DFT results

## SiO2 on Si(001) (model 3), Si atom (bonded to 4 Si at 2.35 to 2.39 Å; 2.3 Å from the defect's centre; 3.3 Å into the Si from the interface) at a Si vacancy (charge -1; spin moment 1 μB; 4.8 Å into the Si from the interface) in a stack
PBEsol ΔSCF on HSE06 geometries results
remark: atoms' shifts narrowly missed their lab check; one small model of the interface; the mean of any spin-split line; atoms move off their sites; the frozen core made Si's shifts 12% too large in test molecules
core-level Si 2p binding-energy shift (relative to the mean line inside the Si without the defect): -0.36 eV

## a-InGaZnO4 model prepared by cooling at 270 K/ps, O atom (bonded to 3 In; 2.76 Å from the defect) at an O vacancy holding one H (charge -1; as H on metal; the missing O was bonded to 2 In and 2 Zn; nearest metals Zn at 1.8 Å, In at 2.1 Å, Zn at 2.1 Å, In at 2.4 Å and Ga at 3.3 Å)
DFT-r2SCAN results
remark: such values missed their lab check; a learned potential made the glass; it may ionize in a larger cell; metals trap two of the electrons, and in HSE06 such forms are almost never as stable as charge +1
quadrupole coupling C_Q of ¹⁷O: 6.15 MHz
field-gradient asymmetry η: 0.54

## amorphous Ga2O3 (a-Ga2O3), Ga atom (bonded to 4 O; 3.74 Å from the defect) at interstitial H (charge +1; as a hydroxyl; nearest metals Ga at 2.4 Å, Ga at 2.5 Å, Ga at 2.7 Å, Ga at 3.1 Å and Ga at 3.3 Å)
HSE06 on r2SCAN geometries results
remark: such values missed their lab check; a learned potential made the glass; includes a lasting rearrangement of the glass; the sign means little, as η is near 1
quadrupole coupling C_Q of ⁷¹Ga: 21.0 MHz

## gas-phase reaction MoOBr4 → MoOBr3 + Br
ωB97M(2)//PBE0-D3(BJ) results
bond dissociation enthalpy at 298 K: 137.2 kJ/mol

## attack of OH⁻ on Si(OH)3-CH2SiH3 (a cluster representing SiC or SiCO) with Si–C cleavage in water, 4 additional explicit water molecules, 1 M etchant, associative mechanism
r2SCAN-D4/SMD//B3LYP-D4 results
remark: this method missed its lab check; B3LYP-D4 and ωB97M-V disagree, so the saddle may be misplaced
Gibbs energy barrier at 25 °C (largest rise from the reactants or any minimum reached first): 107.0 kJ/mol
log10 of the Eyring rate per bond in s⁻¹ (25 °C, 1 mol/L of etchant): -6.0

## surface reaction CH2C_ads → CHC_ads + H_ads on single-crystal Mo(111)
r2SCAN+rVV10//rev-vdW-DF2 results
remark: the same calculation in rev-vdW-DF2 missed its lab check
activation barrier from the adsorbed reactant: 0.23 eV

## GaN(10-10), with one F on each top Ga and one H on each top N
r2SCAN+rVV10 results
remark: a thin slab's edges, which may be those of its other face
valence band maximum relative to the vacuum level: -8.06 eV
conduction band minimum relative to the vacuum level: -5.12 eV

## Ti5Si3 (space group No. 193), Sn-on-Ti substitution, most stable of the symmetry-inequivalent sites
optB86b-vdW on r2SCAN geometries results
remark: not checked against measurements
solution energy (against bulk Sn and bulk Ti): 2.05 eV

## an O vacancy in amorphous In-Ga-Zn oxide (In:Ga:Zn = 3:1:1), 168-atom sample no. 8
DFT-r2SCAN results
remark: a learned potential made the glass; not checked against measurements
mean energy over all O sites, relative to the most stable form found (charge +2, each only locally relaxed): 1.74 eV
standard deviation of the energy over all O sites (charge +2, each only locally relaxed): 0.81 eV

## gaseous P4, name: tetraphosphorus
ωB97M-V without VV10//ωB97X-D3(BJ) results
dipole moment: 0.00 D
mean static electronic polarizability: 13.5 Å³

## zero-bias junction of w-Al0.75Y0.25N(0001) with Si-terminated NiSi2(111) on both sides, 8 cation planes thick, ordered alloy with zigzag chains of the rarer cation, fluorite-type NiSi2 strained to fit the film, abrupt single-domain model
RPBE on r2SCAN+rVV10 geometries results
remark: the same calculation in r2SCAN+rVV10 missed its lab check; includes any change in the interface's bonding
change in the electron barrier on polarization switching (pointing away from the electrode minus toward it): 0.32 eV

## 4H-SiC, interstitial Ti atom, 4H polytype, charge +3, spin 1/2, about Cs symmetry, nucleus: Si with 4 C at 1.77 to 2.04 Å and 1 Ti at 2.31 Å, 2.31 Å from the atom with the most spin, mean of 2 alike
DD-PBE0 on HSE06 geometries results
remark: the isotropic part lacks core polarization
isotropic ²⁹Si hyperfine coupling a: 8.12 MHz
axial ²⁹Si hyperfine coupling b (A∥ = a + 2b): -1.25 MHz

## HfCp2Cl2 adsorbed on Ru(0001), with a full layer of H in fcc hollows, intact molecule, surface coverage 0.99 nm^-2
r2SCAN+rVV10 results
shortest nonbonded distance from adsorbate Cl to surface Ru: 3.66 Å
largest change in Hf-C bond length on adsorption: 0.024 Å
largest change in Hf-Cl bond length on adsorption: 0.021 Å
largest change in C-C bond length on adsorption: 0.013 Å

## I dissociation step SiIOC(CH3)(CHC(CH3)(O))(ad) → SiOC(CH3)(CHC(CH3)(O))(ad) + I(ad) on the Si-terminated IrSi(011) slab (bulk cell with b < a < c)
harmonic transition-state theory on optB88-vdW//rev-vdW-DF2 results
remark: the same calculation in rev-vdW-DF2 missed its lab check on barriers
log10 of the forward rate constant in s⁻¹ (200 °C): 5.9
log10 of the forward rate constant in s⁻¹ (300 °C): 7.1
log10 of the forward rate constant in s⁻¹ (400 °C): 7.9
log10 of the backward rate constant in s⁻¹ (300 °C, per site at unit coverages): 9.8

## gaseous ZrH, name: zirconium monohydride
r2SCAN-D4//ωB97X-D3(BJ) results
remark: not checked against measurements
anion vertical detachment energy: 0.63 eV

## m-HfO2, Si–S complex (Si_{Hf}–S_{O}), charge 0, at a 4-fold site of O, C1 symmetry, local vibrational mode: the only one, mainly a stretch of O-Si
RPBE at r2SCAN's lattice results
remark: its lab check passed, but had no case like this; may lie within the host's longitudinal optical band
harmonic wavenumber: 819 cm-1

## NH2/hydroxylated bixbyite In2O3(111), bridging OH density 3.4 nm⁻², intact molecule, surface coverage 0.56 nm^-2
r2SCAN+rVV10 results
remark: a self-trapped state could be lower; the gap nearly closes, so it's sensitive to the cell and method; a bond of the surface opens
shortest bond from adsorbate N to surface In: 2.27 Å
shortest bond from adsorbate N to surface O: 1.43 Å
largest change in N-H bond length on adsorption: -0.007 Å

## isolated K⁰–Cd⁰ atom pair, lowest-energy electronic state found
scalar-relativistic r2SCAN results
energy of the next electron configuration found above the lowest (1.8 Å apart): 0.37 eV
energy of the next electron configuration found above the lowest (2 Å apart): 0.21 eV
energy of the next electron configuration found above the lowest (2.2 Å apart): 0.07 eV
energy of the next electron configuration found above the lowest (2.4 Å apart): 0.07 eV
energy of the next electron configuration found above the lowest (2.6 Å apart): 0.22 eV
energy of the next electron configuration found above the lowest (2.8 Å apart): 0.37 eV

## reaction Al(dmap)I2* → Al(dmap)I* + I* on Al-terminated θ-CuAl2(001), dmap: 1-dimethylamino-2-propoxide
harmonic transition-state theory on RPBE//rev-vdW-DF2 results
log10 of the forward rate constant in s⁻¹ (200 °C): 12.2
log10 of the forward rate constant in s⁻¹ (300 °C): 12.2
log10 of the forward rate constant in s⁻¹ (400 °C): 12.2
log10 of the backward rate constant in s⁻¹ (300 °C, per site at unit coverages): 10.4
log10 of the reaction probability per collision from the gas (300 °C): -1.2

## SiCl4 adsorbed on bare GaAs(110), coverage 0.74 per nm², intact
RPA@PBEsol//r2SCAN+rVV10 results
remark: not checked against measurements; at best metastable, as a reacted form is lower in r2SCAN+rVV10
adsorption energy (negative if bound): -0.37 eV

## gaseous PdCpF, name: (cyclopentadienyl)fluoropalladium
ωB97M-V//ωB97X-D3(BJ) results
remark: a ground state's spin is unsure
change in the cation's energy on relaxing from the neutral's geometry: -0.43 eV
change in the anion's energy on relaxing from the neutral's geometry: -0.40 eV

## gaseous pentaethoxotantalum (Ta(OEt)5), C atom (bonded to 2 H, O and C; one of 5 alike), isolated molecule
RPBE ΔSCF on r2SCAN+rVV10 geometries results
remark: its lab check passed, but lacked some of these elements
core-level C 1s binding energy (from the vacuum level, calibrated to one measured line): 291.55 eV
core-level C 1s binding-energy shift (relative to C bonded to 4 H in gaseous CH4): 0.71 eV

## β-Si3N4, Se-on-N substitution, N sublattice position coordinated by 3 Si atoms, mean separation 1.74 Å, total spin magnetization 1 μB (charge state -2), 0 μB (charge state -3)
DFT-r2SCAN results
remark: it has rearranged away from the named sites; one charge is never the lowest (negative U); such barriers missed their lab check, and real ones can be far lower
Marcus capture barrier (electron capture at charge -2): 0.00 eV
Marcus capture barrier (hole capture at charge -3): 1.54 eV

## TiSi2 (space group Cmcm), interstitial B
DFT-r2SCAN results
relaxation volume (216-site supercell): 12.8 Å³
distance from the defect atom to the nearest Si atom: 1.93 Å
Bader charge of the B defect atom: -2.35 e